{"compound": "orthorhombic antimony trisulfide", "system": "2D sheet, 1 layer", "expt.": "bulk Sb2S3 (Pnma): band gap = 1.78 eV (298 K, direct)", "method": "GLLB-SC", "calculated energy band gap [eV]": 2.46}